With r²SCAN+SOC, we obtain for Sr2GeTe2S2 (P21/m) a valence spin splitting of 0.00 meV, a valence spin splitting coefficient α of 0.00 eV Å, a conduction spin splitting of 0.00 meV and a conduction spin splitting coefficient α of 0.00 eV Å.
Calculations on Fe2IrPt9 (P4/mmm) with r²SCAN yield a field gradient Vzz (Fe) of -0.97 ×10²¹ V/m² and a field gradient's asymmetry (Fe) of 0.52.